Relaxed structures from a DFT study of As on Si's site near the interface of Si4O5N2 on Si(001)

They can include metastable forms and reference structures, such as a clean host or a free molecule. Learned potentials proposed many of the starting structures, and made any amorphous part.

A periodic cell (AsH6N22O54Si153, net moment 1 μB), relaxed in r2SCAN:
236
Lattice="11.5491 0 0 0 11.5491 0 -0.5436 -0.5228 28.8671" pbc="T T T"
O 10.946 7.25 0.138
O 0.403 11.262 0.311
O 3.275 11.284 0.36
Si 9.406 3.774 0.549
Si 2.176 3.98 0.495
Si 10.311 11.374 0.507
O 5.198 6.043 0.598
Si 4.925 11.251 0.634
Si 4.596 7.543 0.661
Si 5.152 3.335 0.757
Si 9.506 7.399 0.987
Si 2.304 7.561 1.041
O 1.546 2.6 1.067
Si 1.827 11.204 1.175
Si 9.553 1.734 1.831
O 5.571 8.085 1.846
Si 5.493 5.238 2.039
Si 9.558 9.531 1.957
Si 5.423 1.502 2.087
Si 9.412 5.466 2.206
Si 1.86 5.587 2.169
Si 5.543 9.673 2.302
Si 1.692 1.599 2.377
Si 1.822 9.325 2.435
Si 7.54 1.712 3.24
Si 7.424 5.579 3.409
Si 7.626 9.631 3.398
Si 11.25 1.764 3.534
Si 11.403 5.525 3.459
Si 11.323 9.405 3.538
Si 3.657 1.753 3.619
Si 3.725 5.596 3.577
Si 3.704 9.562 3.763
Si 7.493 3.629 4.735
Si 7.507 7.587 4.709
Si 7.562 -0.075 4.812
Si 11.347 7.459 4.845
Si 3.699 3.691 4.936
Si 11.364 3.67 4.893
Si 3.732 7.533 4.933
Si 11.317 11.366 4.861
Si 3.624 -0.086 5.046
Si 5.646 3.656 6.227
Si 9.398 3.684 6.185
Si 1.739 7.518 6.205
Si 9.397 7.508 6.162
Si 5.67 7.551 6.222
Si 5.641 11.416 6.223
Si 9.427 11.407 6.235
Si 1.741 3.669 6.254
Si 1.66 11.415 6.273
Si 9.415 9.449 7.543
Si 1.719 1.765 7.626
Si 5.625 1.752 7.603
Si 9.443 1.774 7.589
Si 1.739 5.613 7.594
Si 5.648 5.609 7.568
Si 9.401 5.608 7.564
Si 1.707 9.457 7.554
Si 5.62 9.48 7.572
Si 3.677 1.738 8.93
Si 3.694 5.617 8.926
Si 11.345 5.617 8.937
Si 3.647 9.479 8.884
Si 7.523 9.477 8.945
Si 11.347 9.474 8.913
Si 7.528 1.745 8.962
Si 11.358 1.766 8.97
Si 7.522 5.613 8.974
Si -0.182 -0.173 10.322
Si 3.655 -0.182 10.293
Si 7.519 -0.169 10.343
Si -0.183 3.683 10.305
Si 3.679 3.662 10.27
Si 7.512 3.666 10.295
Si -0.184 7.575 10.28
Si 3.655 7.579 10.263
Si 7.514 7.566 10.302
Si 1.764 3.647 11.643
Si 9.43 3.633 11.63
Si 5.587 3.673 11.644
Si 5.569 7.646 11.626
Si 9.453 7.596 11.637
Si 1.758 -0.182 11.693
Si 5.556 -0.171 11.676
Si 9.452 -0.163 11.697
Si 1.739 7.547 11.658
Si 9.473 5.605 12.85
Si 5.525 5.684 12.862
Si 5.552 1.747 13.029
Si 1.746 5.577 12.967
Si 1.739 1.744 13.066
Si 9.438 1.752 13.068
Si 1.798 9.449 13.08
Si 5.605 9.512 13.121
Si 9.441 9.483 13.081
Si 7.508 5.769 14.049
Si -0.222 5.428 14.255
Si 3.681 5.666 14.318
Si -0.189 1.699 14.449
Si 7.472 1.716 14.387
Si 3.663 1.802 14.447
Si -0.157 9.405 14.396
Si 3.702 9.45 14.534
Si 7.547 9.615 14.519
Si 7.318 3.851 15.288
Si -0.134 7.355 15.53
Si 7.52 7.543 15.598
Si -0.189 -0.256 15.803
Si 3.723 -0.113 15.824
Si -0.273 3.604 15.842
Si 3.597 3.801 15.752
Si 3.722 7.468 15.881
Si 7.611 -0.026 16.057
Si 9.056 3.852 16.749
Si 5.609 4.441 16.797
Si 9.479 7.08 16.78
Si 1.672 6.882 16.937
Si 1.734 0.158 17.032
H 1.715 1.657 17.044
Si 5.769 6.793 16.953
Si 1.69 4.372 17.069
Si 5.571 -0.054 17.312
N 9.275 5.423 17.41
Si 9.673 -0.062 17.461
O 8.292 2.752 17.779
O 1.355 7.86 18.229
O 5.359 10.101 18.218
O 6.026 3.95 18.344
N 5.636 1.338 18.421
N 9.77 7.624 18.421
O 10.247 1.106 18.493
O 1.975 3.705 18.55
O 6.271 6.962 18.512
O 9.464 10.222 18.459
Si 6.886 2.595 18.599
Si 9.694 5.993 18.946
Si 1.833 -0.064 19.368
O 11.132 5.427 19.441
Si 9.38 8.927 19.426
N 3.549 -0.115 19.614
O 3.404 8.661 19.567
Si 4.421 9.93 19.56
Si 1.795 8.374 19.693
Si 4.527 1.311 19.784
N 1.034 1.482 19.945
Si 7.129 7.045 19.888
Si 10.854 1.322 20.001
Si 1.914 3.03 20.027
N 7.791 8.649 20.013
O 7.378 2.318 20.104
N 8.476 5.904 20.121
N 1.176 9.988 20.079
N 3.477 2.518 20.564
O 1.355 7.091 20.67
O 7.547 -0.31 20.783
O 10.106 2.512 20.816
Si 0.442 5.693 20.8
O 10.357 9.032 20.773
O 5.407 9.69 20.821
O 10.58 0.001 20.883
H 6.139 6.815 20.94
O 1.317 4.285 20.97
Si 7.014 9.736 21.065
Si 7.03 1.172 21.221
Si -0.124 10.21 21.192
N 5.353 1.134 21.334
Si 9.014 5.637 21.727
N 10.746 5.881 22.001
H 2.875 0.532 22.087
Si 3.873 1.604 22.065
Si 9.246 2.649 22.211
O 8.642 4.146 22.235
O 7.976 1.65 22.436
O 8.107 6.695 22.554
O 7.344 9.281 22.6
O 0.495 10.432 22.689
Si 7.256 7.829 23.32
O 10.218 2.325 23.442
O 5.666 7.457 23.362
O 3.975 2.034 23.636
H 1.249 4.761 23.684
Si 10.977 6.207 23.677
O 10.806 7.791 24.023
N 0.905 5.539 24.235
Si 1.003 10.92 24.18
H 7.121 4.387 24.292
O 3.26 8.132 24.319
O 2.528 -0.067 24.359
O 9.686 5.564 24.433
O 0.091 0.586 24.724
Si 4.732 7.536 24.679
Si 3.609 1.025 24.9
Si 10.466 1.685 24.904
N 7.861 7.756 24.923
N 7.143 4.972 25.116
N 0.89 9.496 25.12
O 4.63 6.042 25.347
Si 8.423 6.088 25.298
Si 10.92 8.757 25.33
O 4.932 0.248 25.417
Si 2.225 8.536 25.524
O 9.803 9.913 25.452
O 9.199 0.913 25.568
O 10.816 2.96 25.817
N 5.401 8.619 25.837
Si 1.395 5.592 25.886
Si 7.084 8.827 26.049
N 7.285 10.548 26.05
O 3.073 1.954 26.114
Si 5.777 5.16 26.118
O 1.865 7.103 26.193
Si 8.913 11.023 26.247
O 2.514 4.471 26.251
O 2.979 9.409 26.644
Si 5.938 -0.089 26.665
N 5.162 3.679 26.732
O 10.905 7.872 26.679
Si 3.465 3.33 26.915
N 8.9 6.118 26.928
N 0.087 5.269 26.96
Si 4.463 9.106 27.177
O 6.482 1.293 27.311
As 0.001 3.471 27.406
O 6.324 6.026 27.39
Si 10.492 6.467 27.398
O 7.494 8.361 27.558
O 9.25 11.037 27.841
Si 6.133 2.774 27.905
Si 7.663 6.769 27.934
N 5.095 10.542 27.897
O 4.37 7.89 28.221
O 7.553 3.384 28.419
O 10.134 3.515 28.442
N 3.162 3.132 28.618
H 1.215 7.245 28.558

A periodic cell (AsH6N22O54Si153, net moment 1 μB), relaxed in r2SCAN:
236
Lattice="11.5491 0 0 0 11.5491 0 -0.5436 -0.5228 28.8671" pbc="T T T"
O 10.632 4.485 0.039
O 10.914 7.363 0.181
O 3.301 11.345 0.316
O 0.386 11.372 0.315
Si 10.293 11.441 0.526
Si 2.154 3.576 0.61
O 5.145 6.044 0.598
Si 4.574 7.558 0.649
Si 4.945 11.274 0.614
Si 9.276 3.895 0.721
Si 5.195 3.317 0.817
Si 9.464 7.474 1.019
Si 2.267 7.613 0.996
Si 1.845 11.376 1.121
Si 9.541 1.8 1.856
O 5.536 8.091 1.853
Si 1.751 5.547 1.988
Si 9.537 9.603 1.98
Si 5.474 1.484 2.124
Si 5.441 5.26 2.051
Si 1.823 1.859 2.219
Si 9.307 5.592 2.33
Si 5.52 9.686 2.288
Si 1.809 9.442 2.37
Si 7.558 1.738 3.281
Si 11.349 1.876 3.424
Si 11.383 5.587 3.438
Si 7.596 9.678 3.401
Si 3.601 5.577 3.493
Si 7.317 5.652 3.48
Si 11.333 9.473 3.517
Si 3.681 1.748 3.618
Si 3.672 9.585 3.737
Si 7.461 7.654 4.742
Si 11.354 -0.085 4.789
Si 7.559 -0.046 4.833
Si 7.472 3.669 4.751
Si 11.344 7.521 4.823
Si 3.678 3.706 4.909
Si 11.366 3.724 4.864
Si 3.674 7.53 4.869
Si 3.623 -0.079 5.043
Si 9.39 7.552 6.143
Si 5.632 -0.107 6.226
Si 9.463 -0.091 6.194
Si 1.732 3.698 6.239
Si 5.617 3.688 6.222
Si 9.4 3.717 6.165
Si 1.721 7.553 6.194
Si 5.602 7.581 6.203
Si 1.656 -0.098 6.257
Si 9.405 5.645 7.542
Si 1.696 9.492 7.54
Si 9.429 9.496 7.513
Si 1.71 1.796 7.615
Si 5.604 1.782 7.597
Si 9.441 1.808 7.571
Si 1.732 5.643 7.58
Si 5.629 5.642 7.557
Si 5.589 9.504 7.564
Si 3.662 1.764 8.926
Si 7.521 1.771 8.939
Si 3.682 5.645 8.92
Si 7.519 5.643 8.947
Si 11.341 5.644 8.925
Si 3.628 9.512 8.883
Si 7.521 9.502 8.908
Si 11.343 9.499 8.905
Si 11.35 1.792 8.959
Si 3.644 -0.154 10.29
Si -0.187 -0.149 10.312
Si 7.511 -0.149 10.316
Si -0.187 3.708 10.293
Si 3.671 3.688 10.262
Si 7.51 3.692 10.27
Si -0.185 7.598 10.271
Si 3.647 7.607 10.257
Si 7.519 7.594 10.277
Si 1.759 3.666 11.634
Si 5.589 3.693 11.624
Si 9.423 3.652 11.612
Si 9.45 7.615 11.625
Si 5.573 7.668 11.607
Si 1.749 -0.162 11.689
Si 5.555 -0.153 11.66
Si 9.442 -0.147 11.679
Si 1.734 7.567 11.655
Si 9.468 5.62 12.836
Si 5.53 5.701 12.841
Si 5.557 1.766 13.01
Si 9.432 1.768 13.05
Si 1.745 5.593 12.96
Si 1.736 1.763 13.058
Si 1.793 9.469 13.078
Si 5.607 9.529 13.107
Si 9.438 9.501 13.071
Si 7.506 5.779 14.039
Si -0.226 5.437 14.24
Si 3.688 5.674 14.3
Si -0.196 1.71 14.434
Si 7.472 1.727 14.377
Si 3.67 1.815 14.428
Si -0.163 9.421 14.395
Si 3.705 9.46 14.521
Si 7.548 9.627 14.512
Si 7.321 3.861 15.281
Si -0.134 7.361 15.516
Si 7.522 7.55 15.589
Si 3.608 3.806 15.738
Si -0.193 -0.235 15.804
Si 3.735 -0.099 15.805
Si -0.273 3.611 15.827
Si 3.731 7.472 15.863
Si 7.618 -0.014 16.052
Si 9.06 3.852 16.743
Si 5.617 4.445 16.795
Si 9.481 7.076 16.766
Si 5.773 6.798 16.947
Si 1.682 6.862 16.902
Si 1.746 0.188 17.002
H 1.726 1.686 17.009
Si 1.697 4.362 17.051
Si 5.578 -0.046 17.303
N 9.28 5.421 17.405
Si 9.675 -0.049 17.476
O 8.3 2.75 17.775
O 1.374 7.817 18.208
O 5.366 10.103 18.2
O 6.038 3.95 18.341
N 5.646 1.338 18.422
N 9.772 7.623 18.403
O 1.978 3.705 18.538
O 6.272 6.97 18.507
O 9.461 10.218 18.45
O 10.233 1.088 18.55
Si 6.896 2.594 18.601
Si 9.697 5.997 18.939
Si 1.844 -0.062 19.328
Si 9.384 8.921 19.411
O 11.126 5.431 19.455
O 3.422 8.648 19.546
Si 4.429 9.927 19.542
N 3.557 -0.118 19.602
Si 1.813 8.356 19.657
Si 4.534 1.308 19.783
N 1.044 1.475 19.937
Si 7.131 7.053 19.883
Si 10.871 1.295 20.048
Si 1.917 3.029 20.017
N 7.798 8.654 20.009
N 1.18 9.972 19.982
O 7.392 2.316 20.107
N 8.481 5.918 20.116
N 3.48 2.515 20.558
O 1.356 7.092 20.661
O 10.378 9.002 20.742
O 7.559 -0.306 20.792
Si 0.444 5.692 20.81
O 5.412 9.695 20.805
O 10.13 2.475 20.883
H 6.142 6.825 20.937
O 10.647 -0.029 20.95
O 1.317 4.281 20.962
Si 7.018 9.739 21.061
Si -0.071 10.149 21.148
Si 7.036 1.175 21.227
N 5.357 1.138 21.336
Si 9.014 5.644 21.722
N 10.748 5.868 22.024
H 2.88 0.526 22.077
Si 3.872 1.605 22.063
Si 9.233 2.667 22.245
O 8.613 4.155 22.207
O 7.977 1.647 22.453
O 8.112 6.699 22.557
O 7.327 9.277 22.597
O 0.663 10.22 22.601
Si 7.251 7.825 23.318
O 5.666 7.431 23.375
O 10.155 2.462 23.539
O 3.955 2.037 23.634
Si 10.963 6.164 23.714
H 1.115 4.601 23.785
O 10.807 7.745 24.082
Si 1.069 10.815 24.081
H 7.086 4.406 24.347
N 0.863 5.444 24.288
O 3.254 8.093 24.343
O 2.545 -0.091 24.365
O 0.027 0.448 24.366
O 9.652 5.533 24.46
Si 4.739 7.53 24.697
Si 10.619 1.64 24.845
Si 3.609 1.026 24.904
N 7.865 7.771 24.919
N 0.909 9.467 25.116
N 7.125 4.975 25.181
Si 8.403 6.104 25.325
O 4.953 0.266 25.397
O 4.623 6.055 25.399
Si 10.929 8.76 25.351
Si 2.214 8.476 25.548
O 9.823 9.931 25.463
O 9.378 0.972 25.671
O -0.078 2.699 25.73
N 5.414 8.653 25.818
Si 1.354 5.513 25.941
Si 7.099 8.87 26.028
N 7.321 10.599 26.018
O 3.086 1.935 26.134
Si 5.752 5.165 26.183
O 1.807 7.044 26.194
Si 8.956 11.061 26.261
O 2.497 4.456 26.37
Si 5.957 -0.06 26.648
O 10.911 7.924 26.731
O 2.972 9.345 26.671
N 5.127 3.691 26.807
Si 3.426 3.284 27.001
N 0.008 5.26 27.016
N 8.891 6.167 26.954
Si 4.481 9.114 27.172
O 6.495 1.319 27.306
As 10.922 3.548 27.286
O 6.317 6.045 27.439
Si 10.471 6.537 27.453
O 7.487 8.407 27.544
Si 6.135 2.785 27.937
N 5.109 10.561 27.873
O 9.218 11.042 27.864
Si 7.645 6.823 27.953
O 0.673 2.765 28.154
O 4.426 7.902 28.225
O 7.567 3.411 28.418
H 1.211 7.342 28.505
N 3.179 3.002 28.715

A periodic cell (AsH6N22O54Si153, charge +1), relaxed in r2SCAN:
236
Lattice="11.5491 0 0 0 11.5491 0 -0.5436 -0.5228 28.8671" pbc="T T T"
O 10.916 7.307 0.176
O 3.298 11.336 0.33
O 0.404 11.372 0.309
Si 9.43 3.745 0.541
Si 10.302 11.401 0.511
O 4.967 6.003 0.573
Si 4.53 7.562 0.636
Si 4.948 11.231 0.611
Si 5.221 3.247 0.797
Si 2.39 3.35 0.763
O 1.633 4.74 0.885
Si 9.466 7.455 1.009
Si 2.247 7.785 1.029
Si 1.847 11.357 1.123
Si 9.547 1.75 1.84
O 5.537 8.037 1.829
Si 5.362 5.228 2.01
Si 9.548 9.579 1.974
Si 5.51 1.434 2.123
Si 9.352 5.488 2.17
Si 1.659 5.846 2.162
Si 1.821 1.768 2.332
Si 5.534 9.634 2.275
Si 1.803 9.52 2.465
Si 7.582 1.71 3.289
Si 7.345 5.581 3.359
Si 7.606 9.643 3.391
Si 11.307 1.894 3.451
Si 3.585 5.58 3.53
Si 11.286 5.645 3.501
Si 11.306 9.495 3.553
Si 3.749 1.728 3.653
Si 3.71 9.578 3.761
Si 7.474 3.659 4.728
Si 7.477 7.588 4.683
Si 7.567 -0.08 4.831
Si 11.348 -0.069 4.82
Si 3.673 3.698 4.932
Si 11.356 3.749 4.883
Si 3.68 7.528 4.9
Si 11.306 7.56 4.88
Si 3.647 11.452 5.079
Si 5.659 -0.112 6.248
Si 9.454 -0.088 6.215
Si 5.63 3.684 6.221
Si 9.385 3.719 6.173
Si 1.714 7.548 6.21
Si 5.634 7.559 6.188
Si 9.355 7.556 6.169
Si 1.663 -0.101 6.271
Si 1.725 3.692 6.255
Si 9.415 9.498 7.534
Si 1.71 1.792 7.629
Si 5.616 1.783 7.606
Si 9.431 1.813 7.584
Si 1.733 5.639 7.593
Si 5.637 5.635 7.562
Si 9.4 5.643 7.555
Si 1.698 9.488 7.553
Si 5.607 9.484 7.562
Si 3.67 1.764 8.931
Si 3.688 5.642 8.926
Si 11.34 5.64 8.935
Si 3.64 9.502 8.881
Si 7.518 9.507 8.932
Si 11.341 9.493 8.913
Si 7.521 1.775 8.96
Si 11.347 1.788 8.967
Si 7.519 5.641 8.963
Si -0.188 -0.153 10.319
Si 3.653 -0.16 10.29
Si 7.509 -0.144 10.335
Si -0.184 3.704 10.302
Si 3.678 3.687 10.27
Si 7.511 3.695 10.289
Si -0.182 7.594 10.28
Si 3.653 7.605 10.264
Si 7.522 7.594 10.291
Si 1.764 3.665 11.64
Si 5.59 3.694 11.638
Si 9.429 3.652 11.624
Si 9.456 7.614 11.635
Si 5.575 7.669 11.618
Si 1.755 -0.165 11.69
Si 5.554 -0.151 11.673
Si 9.446 -0.148 11.69
Si 1.74 7.567 11.662
Si 9.474 5.621 12.845
Si 5.532 5.703 12.852
Si 5.559 1.767 13.023
Si 1.752 5.593 12.966
Si 1.743 1.761 13.061
Si 9.438 1.768 13.059
Si 1.797 9.47 13.085
Si 5.611 9.53 13.118
Si 9.444 9.501 13.08
Si 7.51 5.781 14.046
Si -0.218 5.442 14.246
Si 3.692 5.674 14.312
Si -0.188 1.712 14.439
Si 7.478 1.727 14.384
Si 3.673 1.817 14.438
Si -0.158 9.428 14.406
Si 3.709 9.462 14.53
Si 7.555 9.627 14.52
Si 7.327 3.861 15.285
Si -0.129 7.365 15.523
Si 7.525 7.551 15.596
Si -0.186 -0.227 15.817
Si 3.741 -0.097 15.812
Si -0.262 3.615 15.828
Si 3.616 3.808 15.751
Si 3.734 7.474 15.872
Si 7.632 -0.013 16.057
Si 9.072 3.854 16.74
Si 5.629 4.443 16.808
Si 9.485 7.076 16.771
Si 1.685 6.869 16.913
Si 1.754 0.19 17.013
H 1.736 1.688 17.023
Si 5.777 6.797 16.953
Si 1.703 4.369 17.058
Si 5.593 -0.045 17.299
N 9.285 5.421 17.408
Si 9.685 -0.037 17.495
O 8.32 2.748 17.769
O 1.372 7.824 18.217
O 5.377 10.104 18.195
N 5.671 1.34 18.417
O 6.061 3.949 18.351
N 9.771 7.621 18.41
O 1.974 3.711 18.546
O 6.276 6.972 18.512
O 9.474 10.223 18.46
O 10.238 1.101 18.576
Si 6.922 2.593 18.605
Si 9.697 5.995 18.944
Si 1.856 -0.056 19.34
Si 9.389 8.922 19.415
O 11.127 5.428 19.459
O 3.428 8.654 19.543
Si 4.436 9.932 19.533
N 3.572 -0.109 19.596
Si 1.82 8.361 19.665
Si 4.557 1.314 19.77
Si 7.134 7.054 19.887
N 1.058 1.478 19.953
Si 1.929 3.033 20.022
N 7.803 8.654 20.016
N 1.194 9.978 20.006
Si 10.885 1.301 20.071
O 7.433 2.31 20.107
N 8.481 5.912 20.125
N 3.498 2.521 20.548
O 1.361 7.095 20.668
O 10.384 8.999 20.747
O 7.58 -0.309 20.811
Si 0.448 5.696 20.808
O 5.416 9.705 20.8
O 10.177 2.475 20.947
H 6.145 6.83 20.941
O 10.649 -0.029 20.958
O 1.332 4.291 20.972
Si 7.019 9.742 21.059
Si 7.07 1.18 21.235
Si -0.072 10.149 21.153
N 5.386 1.151 21.323
Si 9.013 5.636 21.728
Si 3.894 1.603 22.038
N 10.75 5.875 22.026
H 2.905 0.522 22.059
O 8.643 4.148 22.241
Si 9.273 2.663 22.303
O 8.012 1.643 22.47
O 8.095 6.681 22.569
O 7.298 9.265 22.599
O 0.628 10.23 22.624
Si 7.218 7.812 23.303
O 5.634 7.401 23.373
O 3.976 2.026 23.613
O 10.181 2.474 23.628
H 1.346 4.806 23.661
Si 10.956 6.145 23.715
O 10.797 7.72 24.116
Si 1.076 10.798 24.093
O 2.572 -0.139 24.327
N 0.824 5.382 24.307
H 7.074 4.409 24.364
O 3.206 8.033 24.36
O 0.089 0.464 24.46
O 9.627 5.541 24.46
Si 4.705 7.504 24.691
Si 3.613 0.998 24.852
Si 10.62 1.603 24.919
N 7.829 7.774 24.91
N 0.901 9.451 25.124
N 7.111 4.982 25.197
Si 8.374 6.132 25.311
O 4.946 0.259 25.395
O 4.601 6.037 25.421
Si 10.915 8.768 25.351
O 9.796 9.926 25.415
O 9.322 0.93 25.645
Si 2.176 8.425 25.571
N 5.374 8.644 25.797
O -0.199 2.591 26.011
Si 1.278 5.466 25.968
Si 7.056 8.859 26.017
N 7.295 10.576 26.02
O 3.045 1.926 26.051
Si 5.74 5.162 26.197
O 1.759 7 26.237
Si 8.931 11.026 26.247
O 2.439 4.431 26.435
Si 5.939 -0.083 26.642
As 10.2 3.803 26.704
O 2.935 9.303 26.689
N 5.114 3.668 26.794
O 10.882 8.01 26.781
Si 3.42 3.248 26.922
N -0.144 5.256 26.916
N 8.863 6.223 26.95
Si 4.453 9.091 27.16
O 6.485 1.293 27.307
Si 10.459 6.591 27.431
O 6.298 6.002 27.485
O 7.413 8.404 27.546
O 9.227 10.988 27.849
Si 6.148 2.768 27.908
N 5.083 10.541 27.863
Si 7.609 6.833 27.967
O 4.424 7.873 28.209
O 10.219 3.233 28.443
O 7.575 3.39 28.395
N 3.172 2.788 28.61
H 1.132 7.442 28.552

A periodic cell (AsH6N22O54Si153, charge +1), relaxed in r2SCAN:
236
Lattice="11.5491 0 0 0 11.5491 0 -0.5436 -0.5228 28.8671" pbc="T T T"
O 10.94 7.337 0.169
O 0.389 11.278 0.303
O 3.266 11.303 0.346
Si 9.442 3.746 0.542
Si 10.297 11.379 0.515
O 5.168 6.04 0.587
Si 4.61 7.557 0.639
Si 4.918 11.257 0.616
Si 2.335 3.947 0.692
Si 5.189 3.332 0.776
Si 9.485 7.449 1.004
Si 2.312 7.627 0.978
O 1.524 2.643 1.072
Si 1.816 11.215 1.15
Si 9.534 1.729 1.842
O 5.551 8.077 1.858
Si 5.492 5.253 2.031
Si 9.538 9.562 1.981
Si 5.418 1.489 2.093
Si 1.794 5.69 2.13
Si 9.398 5.476 2.162
Si 5.532 9.675 2.292
Si 1.665 1.584 2.386
Si 1.804 9.345 2.425
Si 7.529 1.712 3.252
Si 7.425 5.58 3.398
Si 7.605 9.643 3.405
Si 11.228 1.762 3.539
Si 11.358 5.53 3.454
Si 3.704 5.585 3.54
Si 11.311 9.413 3.54
Si 3.64 1.75 3.613
Si 3.69 9.57 3.748
Si 7.481 3.635 4.731
Si 7.496 7.589 4.699
Si 7.545 -0.072 4.823
Si 11.337 7.469 4.844
Si 3.674 3.692 4.925
Si 11.355 3.672 4.888
Si 3.698 7.534 4.908
Si 11.31 11.367 4.869
Si 3.607 -0.088 5.045
Si 5.629 3.667 6.216
Si 9.387 3.691 6.181
Si 1.724 7.52 6.205
Si 5.649 7.54 6.198
Si 9.383 7.51 6.158
Si 5.624 11.421 6.223
Si 9.416 11.41 6.237
Si 1.727 3.676 6.255
Si 1.65 11.42 6.277
Si 9.408 9.451 7.54
Si 1.711 1.771 7.626
Si 5.61 1.761 7.596
Si 9.437 1.78 7.585
Si 1.731 5.618 7.597
Si 5.635 5.614 7.564
Si 9.395 5.614 7.562
Si 1.699 9.461 7.554
Si 5.601 9.474 7.556
Si 3.669 1.746 8.929
Si 3.686 5.624 8.929
Si 11.337 5.625 8.938
Si 3.639 9.48 8.883
Si 7.51 9.475 8.932
Si 11.339 9.477 8.912
Si 7.518 1.752 8.951
Si 11.35 1.773 8.969
Si 7.514 5.62 8.968
Si -0.185 -0.168 10.319
Si 3.652 -0.177 10.289
Si 7.511 -0.166 10.328
Si -0.186 3.689 10.303
Si 3.675 3.668 10.27
Si 7.508 3.671 10.287
Si -0.187 7.581 10.283
Si 3.65 7.587 10.268
Si 7.51 7.571 10.299
Si 9.425 3.639 11.623
Si 1.762 3.654 11.641
Si 5.588 3.678 11.638
Si 9.45 7.605 11.637
Si 5.569 7.653 11.627
Si 1.756 -0.175 11.691
Si 5.555 -0.166 11.669
Si 9.445 -0.158 11.688
Si 1.736 7.556 11.664
Si 9.47 5.61 12.844
Si 5.529 5.686 12.855
Si 5.558 1.753 13.022
Si 1.749 5.582 12.967
Si 1.742 1.751 13.063
Si 9.437 1.758 13.06
Si 1.796 9.462 13.087
Si 5.609 9.521 13.12
Si 9.441 9.494 13.082
Si 7.508 5.773 14.046
Si -0.222 5.435 14.246
Si 3.688 5.666 14.312
Si -0.189 1.708 14.441
Si 7.476 1.722 14.385
Si 3.672 1.811 14.438
Si -0.16 9.425 14.407
Si 3.708 9.46 14.532
Si 7.552 9.627 14.522
Si 7.324 3.856 15.287
Si -0.13 7.361 15.521
Si 7.523 7.549 15.592
Si -0.184 -0.229 15.819
Si 3.743 -0.098 15.818
Si -0.265 3.612 15.833
Si 3.613 3.803 15.752
Si 3.733 7.47 15.868
Si 7.63 -0.012 16.063
Si 9.068 3.855 16.744
Si 5.625 4.445 16.806
Si 9.483 7.08 16.768
Si 5.775 6.8 16.949
Si 1.685 6.87 16.911
Si 1.756 0.195 17.016
H 1.737 1.693 17.019
Si 1.701 4.369 17.06
Si 5.593 -0.035 17.311
N 9.279 5.425 17.406
Si 9.689 -0.028 17.497
O 8.315 2.755 17.779
O 1.379 7.838 18.209
O 5.374 10.114 18.205
N 5.669 1.348 18.433
O 6.054 3.958 18.352
N 9.771 7.628 18.407
O 6.271 6.986 18.509
O 9.485 10.232 18.463
O 10.239 1.113 18.577
Si 6.917 2.605 18.614
O 1.977 3.717 18.55
Si 9.692 6.002 18.94
Si 1.857 -0.045 19.344
O 11.124 5.433 19.449
Si 9.395 8.93 19.415
Si 4.437 9.943 19.545
N 3.571 -0.098 19.613
O 3.43 8.666 19.552
Si 1.821 8.373 19.66
Si 4.554 1.325 19.788
Si 7.131 7.072 19.882
N 1.057 1.488 19.958
Si 1.927 3.044 20.028
N 7.806 8.671 20.011
N 1.192 9.989 20.001
Si 10.883 1.313 20.073
O 7.423 2.339 20.12
N 8.473 5.925 20.119
N 3.496 2.536 20.562
O 1.361 7.105 20.658
O 10.388 9.009 20.749
O 7.577 -0.283 20.8
Si 0.446 5.71 20.796
O 5.422 9.719 20.808
O 10.176 2.488 20.949
H 6.144 6.851 20.94
O 10.645 -0.018 20.957
O 1.325 4.303 20.973
Si 7.027 9.765 21.054
Si 7.067 1.202 21.242
Si -0.07 10.164 21.153
N 5.384 1.17 21.345
Si 9.009 5.657 21.72
N 10.744 5.906 22.005
H 2.908 0.544 22.084
Si 3.893 1.629 22.06
O 8.644 4.17 22.242
Si 9.272 2.684 22.304
O 8.015 1.661 22.476
O 8.104 6.709 22.565
O 7.329 9.301 22.594
O 0.644 10.263 22.619
Si 7.236 7.85 23.299
O 5.65 7.456 23.363
O 3.967 2.065 23.635
O 10.176 2.505 23.634
H 1.293 4.787 23.638
Si 10.961 6.197 23.684
O 10.807 7.769 24.095
Si 1.081 10.837 24.09
H 7.126 4.433 24.336
N 0.831 5.435 24.262
O 3.227 8.086 24.346
O 2.567 -0.088 24.353
O 0.078 0.492 24.447
O 9.651 5.582 24.45
Si 4.721 7.546 24.681
Si 3.62 1.036 24.882
Si 10.618 1.63 24.922
N 7.844 7.808 24.908
N 0.912 9.489 25.118
N 7.143 5.016 25.162
Si 8.398 6.169 25.298
Si 10.927 8.804 25.343
O 4.953 0.277 25.394
O 4.626 6.071 25.391
O 9.803 9.954 25.423
Si 2.19 8.465 25.554
O 9.325 0.958 25.657
N 5.388 8.67 25.805
Si 1.291 5.507 25.915
O -0.192 2.616 26.009
Si 7.07 8.886 26.023
N 7.298 10.603 26.027
O 3.092 1.951 26.116
Si 5.772 5.194 26.156
O 1.766 7.035 26.196
O 2.469 4.474 26.321
Si 8.933 11.052 26.257
Si 5.937 -0.061 26.649
As 10.216 3.838 26.697
O 2.943 9.314 26.696
N 5.148 3.706 26.754
O 10.91 8.031 26.765
Si 3.447 3.333 26.901
N -0.096 5.273 26.923
N 8.897 6.247 26.936
Si 4.463 9.115 27.165
O 6.477 1.316 27.312
O 6.33 6.041 27.436
Si 10.49 6.617 27.425
O 7.446 8.427 27.547
Si 6.145 2.799 27.896
N 5.073 10.568 27.87
O 9.219 11.008 27.857
Si 7.639 6.851 27.952
O 4.453 7.902 28.221
O 7.585 3.389 28.397
O 10.238 3.34 28.453
H 1.202 7.276 28.5
N 3.153 3.126 28.619
